First-principles data

* ordered AuGaSe1.5S0.5 (Pm, No. 6): r2SCAN+D3(BJ) hole conductivity effective mass (directional harmonic mean) 0.463 mₑ
* Sc3Co6In2Ga (C2/m, No. 12): PBEsol elastic Debye temperature θ_D 417.8 K